DFT results

Formula & Space group & System & Functional & Remark & Result \\
\hline
Ca4N2ClI & P-6m2, No. 187 & -3% uniaxial strain along [11-20] & HSE & - & calculated minimum vertical band gap 3.340 eV; E_strain 7.095 meV per atom; uniaxial stress (+ tensile, − compressive) -3.710 GPa \\
SrLu2S2H4 & I4/mmm & -0.5% uniaxial strain along [100] & GGA-PBEsol & - & cell volume per atom 14.0 Å3/atom \\
In2GaAlP4 & P-4m2 & - & GGA-PBEsol & without LO-TO splitting & top zone-centre optical mode 422 cm-1 \\
CsMg2Cl5 & C2 & - & HSE & - & E_f -2.01 eV/atom \\